compound & system & theory & result \\
\hline
gaseous WO(OH)2⁻ & anion of: dihydroxooxotungsten & ωB97M-V//ωB97X-D3(BJ) & ground-state spin multiplicity 2 \\
CHC(C)O(a) → CC(C)O(a) + H(a) on the Ru(10$\bar{1}$5) facet & - & RPBE//rev-vdW-DF2 & activation barrier from the adsorbed reactant 0.64 eV \\